Relaxed structures from a DFT study of Mo(CO)6 adsorbed on bare In0.5Ga0.5As(110)

They can include metastable forms and reference structures, such as a clean host or a free molecule. Learned potentials proposed many of the starting structures, and made any amorphous part.

A slab (As30C6Ga15In15MoO6), relaxed in r2SCAN+rVV10 with the first 24 atoms held:
73
Lattice="10.1604 0 0 -0.0606 14.3474 0 0 0 30" pbc="T T F"
As 9.29 2.441 5
As 2.495 7.223 5.001
As 5.863 12.005 5.002
As 2.868 0.101 5.187
As 6.235 4.884 5.186
As 9.6 9.665 5.185
In 0.324 0.246 5.726
In 3.692 5.027 5.726
In 7.057 9.808 5.729
Ga 7.025 2.679 5.833
Ga 0.23 7.46 5.834
Ga 3.598 12.243 5.835
As 5.894 1.146 7.337
In 0.028 3.471 7.277
As 9.26 5.927 7.338
In 3.393 8.253 7.279
As 2.467 10.711 7.339
In 6.761 13.036 7.279
Ga 3.418 1.101 7.382
Ga 6.785 5.884 7.382
Ga -0.008 10.668 7.379
As 2.648 3.445 7.492
As 6.013 8.226 7.495
As 9.381 13.01 7.493
As 5.929 4.768 9.437
As 9.294 9.55 9.436
As 2.498 14.331 9.437
In 6.848 2.31 9.482
As 9.473 2.274 9.536
Ga 3.444 4.691 9.481
In 0.054 7.091 9.485
As 2.679 7.055 9.536
Ga 6.809 9.472 9.486
As 6.047 11.837 9.538
In 3.422 11.875 9.485
Ga 0.013 14.256 9.486
As 2.539 3.526 11.466
As 5.903 8.3 11.475
As 9.272 13.088 11.483
As 6.074 1.018 11.623
Ga 0.078 3.46 11.593
As 9.44 5.803 11.632
Ga 3.437 8.238 11.595
As 2.643 10.582 11.63
Ga 6.805 13.023 11.595
In 3.451 1.074 11.683
In 6.814 5.845 11.696
In 0.017 10.63 11.693
Ga 7.125 2.586 13.148
Ga 0.338 7.382 13.14
Ga 3.706 12.157 13.134
In 0.301 0.267 13.246
In 7.038 9.814 13.241
In 3.651 5.027 13.257
As 9.473 2.61 13.786
As 2.681 7.384 13.787
As 6.045 12.157 13.789
As 6.136 4.652 13.957
As 9.508 9.435 13.969
As 2.717 14.216 13.952
O 2.588 3.514 15.341
O 6.365 1.12 15.42
C 5.632 1.494 16.217
C 3.205 3.016 16.174
C 3.273 0.445 17.607
Mo 4.351 2.203 17.642
O 2.616 13.822 17.63
C 5.425 3.956 17.75
O 6.015 4.927 17.842
C 5.566 1.418 19.116
C 3.06 2.941 19.069
O 6.247 0.992 19.924
O 2.344 3.355 19.854

A slab (As30C6Ga15In15MoO6), relaxed in r2SCAN+rVV10 with the first 24 atoms held:
73
Lattice="10.1604 0 0 -0.0606 14.3474 0 0 0 30" pbc="T T F"
As 9.29 2.441 5
As 2.495 7.223 5.001
As 5.863 12.005 5.002
As 2.868 0.101 5.187
As 6.235 4.884 5.186
As 9.6 9.665 5.185
In 0.324 0.246 5.726
In 3.692 5.027 5.726
In 7.057 9.808 5.729
Ga 7.025 2.679 5.833
Ga 0.23 7.46 5.834
Ga 3.598 12.243 5.835
As 5.894 1.146 7.337
In 0.028 3.471 7.277
As 9.26 5.927 7.338
In 3.393 8.253 7.279
As 2.467 10.711 7.339
In 6.761 13.036 7.279
Ga 3.418 1.101 7.382
Ga 6.785 5.884 7.382
Ga -0.008 10.668 7.379
As 2.648 3.445 7.492
As 6.013 8.226 7.495
As 9.381 13.01 7.493
As 5.926 4.767 9.436
As 9.295 9.547 9.437
As 2.502 14.335 9.441
In 6.854 2.312 9.479
As 9.478 2.275 9.538
Ga 3.44 4.686 9.488
In 0.054 7.087 9.487
As 2.679 7.054 9.536
Ga 6.81 9.477 9.483
As 6.044 11.841 9.536
In 3.419 11.877 9.486
Ga 0.017 14.256 9.48
As 2.535 3.52 11.485
As 5.904 8.311 11.474
As 9.275 13.086 11.463
As 6.079 1.026 11.62
Ga 0.068 3.447 11.61
As 9.44 5.795 11.633
Ga 3.439 8.24 11.591
As 2.643 10.583 11.631
Ga 6.812 13.031 11.586
In 3.458 1.068 11.695
In 6.813 5.857 11.685
In 0.017 10.631 11.693
Ga 7.119 2.598 13.15
Ga 0.336 7.377 13.137
Ga 3.695 12.167 13.136
In 3.676 5.042 13.244
In 7.045 9.818 13.245
In 0.303 0.226 13.252
As 9.468 2.577 13.798
As 2.68 7.386 13.785
As 6.042 12.161 13.772
As 6.149 4.671 13.957
As 9.513 9.431 13.972
As 2.722 14.222 13.963
O 9.426 12.979 15.258
O 5.984 1.306 15.406
C 8.772 13.368 16.12
C 6.584 0.752 16.209
O 5.677 11.605 17.498
C 6.373 12.507 17.532
Mo 7.641 14.131 17.618
C 8.972 1.4 17.722
O 9.682 2.289 17.788
C 8.806 13.15 19.008
C 6.553 0.619 19.122
O 9.462 12.607 19.766
O 5.923 1.091 19.946

A slab (As30C6Ga15In15MoO6), relaxed in r2SCAN+rVV10 with the first 24 atoms held:
73
Lattice="10.1604 0 0 -0.0606 14.3474 0 0 0 30" pbc="T T F"
As 9.29 2.441 5
As 2.495 7.223 5.001
As 5.863 12.005 5.002
As 2.868 0.101 5.187
As 6.235 4.884 5.186
As 9.6 9.665 5.185
In 0.324 0.246 5.726
In 3.692 5.027 5.726
In 7.057 9.808 5.729
Ga 7.025 2.679 5.833
Ga 0.23 7.46 5.834
Ga 3.598 12.243 5.835
As 5.894 1.146 7.337
In 0.028 3.471 7.277
As 9.26 5.927 7.338
In 3.393 8.253 7.279
As 2.467 10.711 7.339
In 6.761 13.036 7.279
Ga 3.418 1.101 7.382
Ga 6.785 5.884 7.382
Ga -0.008 10.668 7.379
As 2.648 3.445 7.492
As 6.013 8.226 7.495
As 9.381 13.01 7.493
As 5.925 4.769 9.436
As 9.294 9.548 9.437
As 2.501 14.337 9.441
In 6.852 2.313 9.479
As 9.476 2.275 9.539
Ga 3.439 4.686 9.488
In 0.052 7.087 9.488
As 2.677 7.053 9.535
Ga 6.81 9.476 9.483
As 6.041 11.839 9.532
In 3.417 11.878 9.485
Ga 0.016 14.257 9.481
As 2.534 3.521 11.486
As 5.902 8.311 11.473
As 9.272 13.088 11.463
As 6.077 1.027 11.619
Ga 0.067 3.448 11.611
As 9.439 5.796 11.636
Ga 3.437 8.24 11.589
As 2.639 10.582 11.629
Ga 6.809 13.032 11.577
In 3.455 1.069 11.697
In 6.812 5.857 11.687
In 0.014 10.633 11.693
Ga 7.116 2.599 13.15
Ga 0.333 7.381 13.138
Ga 3.69 12.168 13.131
In 3.676 5.045 13.243
In 7.043 9.819 13.242
In 0.297 0.227 13.256
As 9.464 2.579 13.8
As 2.678 7.388 13.785
As 6.037 12.163 13.76
As 6.148 4.673 13.958
As 9.511 9.436 13.973
As 2.717 14.22 13.962
O 9.394 13.017 15.283
O 5.917 1.307 15.392
C 8.704 13.373 16.132
C 6.485 0.719 16.194
O 5.61 11.483 17.334
C 6.278 12.403 17.415
Mo 7.495 14.057 17.611
C 8.769 1.355 17.845
O 9.44 2.265 17.989
C 8.622 13.05 19.013
C 6.307 0.44 19.087
O 9.257 12.493 19.779
O 5.614 0.849 19.894

A slab (As30C6Ga15In15MoO6), relaxed in r2SCAN+rVV10 with the first 24 atoms held:
73
Lattice="10.1604 0 0 -0.0606 14.3474 0 0 0 30" pbc="T T F"
As 9.29 2.441 5
As 2.495 7.223 5.001
As 5.863 12.005 5.002
As 2.868 0.101 5.187
As 6.235 4.884 5.186
As 9.6 9.665 5.185
In 0.324 0.246 5.726
In 3.692 5.027 5.726
In 7.057 9.808 5.729
Ga 7.025 2.679 5.833
Ga 0.23 7.46 5.834
Ga 3.598 12.243 5.835
As 5.894 1.146 7.337
In 0.028 3.471 7.277
As 9.26 5.927 7.338
In 3.393 8.253 7.279
As 2.467 10.711 7.339
In 6.761 13.036 7.279
Ga 3.418 1.101 7.382
Ga 6.785 5.884 7.382
Ga -0.008 10.668 7.379
As 2.648 3.445 7.492
As 6.013 8.226 7.495
As 9.381 13.01 7.493
As 5.924 4.768 9.436
As 9.293 9.548 9.436
As 2.5 14.337 9.441
In 6.851 2.312 9.479
As 9.475 2.275 9.539
Ga 3.438 4.686 9.489
In 0.052 7.088 9.487
As 2.677 7.053 9.535
Ga 6.808 9.478 9.483
As 6.041 11.841 9.534
In 3.416 11.879 9.485
Ga 0.015 14.257 9.481
As 2.533 3.521 11.486
As 5.901 8.313 11.473
As 9.27 13.087 11.462
As 6.074 1.027 11.62
Ga 0.066 3.448 11.61
As 9.438 5.796 11.633
Ga 3.436 8.241 11.59
As 2.638 10.583 11.629
Ga 6.807 13.033 11.584
In 3.453 1.068 11.698
In 6.811 5.859 11.684
In 0.012 10.632 11.693
Ga 7.113 2.601 13.148
Ga 0.332 7.379 13.137
Ga 3.688 12.166 13.134
In 3.673 5.045 13.244
In 7.041 9.819 13.243
In 0.296 0.227 13.254
As 9.462 2.579 13.798
As 2.676 7.388 13.785
As 6.034 12.161 13.768
As 6.147 4.676 13.955
As 9.509 9.433 13.971
As 2.714 14.219 13.965
O 9.366 12.977 15.257
O 5.939 1.337 15.378
C 8.697 13.362 16.11
C 6.529 0.775 16.184
O 5.529 11.658 17.456
C 6.251 12.539 17.496
Mo 7.556 14.133 17.6
C 8.918 1.376 17.722
O 9.646 2.25 17.797
C 8.678 13.117 19.001
C 6.47 0.638 19.093
O 9.305 12.552 19.767
O 5.839 1.119 19.912
